compound & symmetry & case & observed & theory & remark & result \\
\hline
AuBaGa & P6$_{3}$/mmc, No. 194 & (10-13) slab & - & DFT-r2SCAN & - & specific surface energy 0.58 J/m² \\
AcMnO$_{3}$ & Pm-3m, No. 221 & - & - & r2SCAN+rVV10 & - & highest magnetic moment on any atom 3.37 μ_B; magnetization 0.76 T; magnitude of the spin polarization at the Fermi level 100 %; ferromagnetic stabilization energy relative to the lowest competing magnetic order 31 meV per magnetic atom \\
tetragonal dysprosium niobate & - & H interstitial ($\mathrm{H_{i}}$) & - & derived from the study of a defect (r2SCAN, against HSE06's band edges), and from the study of self-trapping (r2SCAN, with the carrier's self-interaction removed) & - & reaction energy for replacement of a hole by a proton -1.41 eV \\
YZrSb & I4/mmm & - & - & r2SCAN+rVV10 & the magnetic order is undecided & magnetic moment per atom 0.11 μ_B/atom \\
Mg$_{4}$Nb$_{2}$O$_{9}$ & P-3c1, No. 165 & - & - & DD-RSH-CAM with spin-orbit coupling & - & calculated excess of the smallest direct bandgap over the fundamental bandgap at the DD-RSH-CAM level 0.00 eV \\
Cu2CdSnTe4 & I-42m & - & density 6.1318 g/cm³ (tetragonal, calculated from lattice parameters, X-ray diffraction) & r2SCAN+rVV10 & - & density ρ 6.06 g/cm^3; formation energy with respect to competing phases 13 meV/atom; E$_{coh}$ 3.11 eV per atom \\
SnGe7Si16S48 & C2 & (311) surface & - & DFT-r2SCAN & - & specific surface energy 0.18 J/m² \\
Au$_{2}$Sr & Imma, No. 74 & - & - & r2SCAN+rVV10 & - & magnetic moment per atom 0.00 μ_B/atom \\